First-principles data

the reaction CHNH* → CNH* + H* on Al/Cu-terminated θ-CuAl2(101) | harmonic transition-state theory on rev-vdW-DF2 (remark: this method missed its lab check on barriers) | log10 of the forward rate coefficient in s⁻¹ at 200 °C: -2.8 | log10 of the forward rate coefficient in s⁻¹ at 300 °C: 0.0 | log10 of the forward rate coefficient in s⁻¹ at 400 °C: 2.0 | log10(k_rev/s⁻¹) at 300 °C, per site at unit coverages: 3.4